Computed values

## WO2, sheet, two layers, parallel, O over a hollow
rev-vdW-DF2 results
lattice parameter along the a axis: 2.831 Å
average nearest-neighbour interatomic distance: 2.051 Å
separation of the outermost nuclei along the surface normal: 7.510 Å
center-to-center interlayer distance: 5.032 Å

## TaS$_2$, freestanding sheet, bilayer, 180° twist, S on top of S
PBE+D3(BJ) results
lattice parameter along the a axis: 3.306 Å
average nearest-neighbour interatomic distance: 2.469 Å
separation of the outermost nuclei along the surface normal: 9.632 Å
center-to-center interlayer distance: 6.493 Å

## SnS$_2$, freestanding sheet, parallel-stacked bilayer, S on top of S
PBE+D3(BJ) results
lattice parameter along the a axis: 3.654 Å
average nearest-neighbour interatomic distance: 2.579 Å
separation of the outermost nuclei along the surface normal: 9.561 Å
center-to-center interlayer distance: 6.592 Å

## Bi$_2$SeTe$_2$, freestanding sheet, parallel-stacked bilayer, Te on top of Te
r2SCAN+D3(BJ) results
lattice parameter along the a axis: 4.302 Å
average nearest-neighbour interatomic distance: 3.018 Å
separation of the outermost nuclei along the surface normal: 17.62 Å
center-to-center interlayer distance: 10.23 Å

## MgCdSe2 (P3m1)
PBE results
lattice parameter along the a axis: 4.321 Å
unit cell dimension c: 7.013 Å
calculated density: 4.315 g/cm3
average nearest-neighbour interatomic distance: 2.622 Å
mean bond length at the Mg site for 4-fold coordination: 2.610 Å

## Ti2Te2P, sheet
r2SCAN+D3(BJ) results
lattice parameter along the a axis: 3.622 Å
average nearest-neighbour interatomic distance: 2.593 Å
separation of the outermost nuclei along the surface normal: 6.280 Å

## WSeTe, freestanding sheet, 2L, θ = 180°, Se atop W
rVV10 results
lattice parameter along the a axis: 3.470 Å
average nearest-neighbour interatomic distance: 2.645 Å
separation of the outermost nuclei along the surface normal: 10.40 Å
center-to-center interlayer distance: 6.871 Å

## GaSe, freestanding sheet, bilayer, parallel stacking, Se over Ga
r2SCAN+D3(BJ) results
lattice parameter along the a axis: 3.753 Å
average nearest-neighbour interatomic distance: 2.446 Å
separation of the outermost nuclei along the surface normal: 12.88 Å
center-to-center interlayer distance: 8.129 Å